Calculated properties

compound, space group, case, method, remark, optical absorption edge taken at α = 1 μm⁻¹ [eV]
germanium diselenide, P4₂/nmc, "gap: HSE06, wavelength: 589, thickness: 500", "r²SCAN with independent particles and HSE06's gap, where absorption reaches 1 per μm", "by direct transitions alone, 0.18 eV above the indirect gap", 1.33
ordered Mg₀.₈Cd₀.₂Te, I4̄, "gap: HSE06, wavelength: 589, thickness: 500", "r²SCAN with independent particles and HSE06's gap, where absorption reaches 1 per μm", -, 2.98
Cs2MnF4, I4/mmm, "gap: HSE06, wavelength: 589, thickness: 500", "r²SCAN+U with independent particles and HSE06's gap, where absorption reaches 1 per μm", "by direct transitions alone, 1.16 eV above the indirect gap", 6.35
Mn₃Ge₅Br₁₆, Cm, "gap: HSE06, wavelength: 589, thickness: 500", "r²SCAN with independent particles and HSE06's gap, where absorption reaches 1 per μm", "by direct transitions alone, 0.20 eV above the indirect gap", 3.82
Zn₈In₈SbP₇S₈, P1, "gap: HSE06, wavelength: 589, thickness: 500", "r²SCAN with independent particles and HSE06's gap, where absorption reaches 1 per μm", -, 1.58
Pr₃Re₂O₉, P1̄, "gap: HSE06, wavelength: 589, thickness: 500", "r²SCAN with independent particles and HSE06's gap, where absorption reaches 1 per μm", "by direct transitions alone, 0.11 eV above the indirect gap", 1.25
Tl3LaO6, P21/m, "gap: HSE06, wavelength: 589, thickness: 500", "r²SCAN with independent particles and HSE06's gap, where absorption reaches 1 per μm", "by direct transitions alone, 0.22 eV above the indirect gap", 1.47
cubic spinel cobalt ferrite, -, "gap: HSE06, wavelength: 589, thickness: 500", "r²SCAN+U with independent particles and HSE06's gap, where absorption reaches 1 per μm", "by direct transitions alone, 1.10 eV above the indirect gap", 2.80
hexagonal cesium manganese trifluoride, P6₃/mmc, "gap: HSE06, wavelength: 589, thickness: 500", "r²SCAN+U with independent particles and HSE06's gap, where absorption reaches 1 per μm", 0.97 eV above the gap, 6.66
ordered InAs₀.₂₅P₀.₇₅, Amm2, "gap: HSE06, wavelength: 589, thickness: 500", "r²SCAN with independent particles and HSE06's gap, where absorption reaches 1 per μm", -, 1.12
calcium magnesium nitride, P3̄m1, "gap: HSE06, wavelength: 589, thickness: 500", "r²SCAN with independent particles and HSE06's gap, where absorption reaches 1 per μm", -, 3.31
lead(II) pyrophosphate, P1̄, "gap: HSE06, wavelength: 589, thickness: 500", "r²SCAN with independent particles and HSE06's gap, where absorption reaches 1 per μm", "by direct transitions alone, 0.33 eV above the indirect gap", 5.24
barium tritelluride, P4̄2₁m, "gap: HSE06, wavelength: 589, thickness: 500", "r²SCAN with independent particles and HSE06's gap, where absorption reaches 1 per μm", "by direct transitions alone, 0.21 eV above the indirect gap", 1.73
trechmannite (AgAsS₂), -, "gap: HSE06, wavelength: 589, thickness: 500", "r²SCAN+rVV10 with independent particles and HSE06's gap, where absorption reaches 1 per μm", "by direct transitions alone, 0.22 eV above the indirect gap", 2.38
Sr₃Al₂P₄, C2/c, "gap: HSE06, wavelength: 589, thickness: 500", "r²SCAN with independent particles and HSE06's gap, where absorption reaches 1 per μm", 0.60 eV above the gap, 2.55
AgZn2BO4, I-42m, "gap: HSE06, wavelength: 589, thickness: 500", "r²SCAN with independent particles and HSE06's gap, where absorption reaches 1 per μm", "by direct transitions alone, 1.01 eV above the indirect gap", 3.09
monoclinic Li2ZrO3, C2/c, "gap: HSE06, wavelength: 589, thickness: 500", "r²SCAN with independent particles and HSE06's gap, where absorption reaches 1 per μm", 0.50 eV above the gap, 6.03
tristrontium tungstate, P2₁/c, "gap: HSE06, wavelength: 589, thickness: 500", "r²SCAN with independent particles and HSE06's gap, where absorption reaches 1 per μm", "by direct transitions alone, 0.37 eV above the indirect gap", 4.92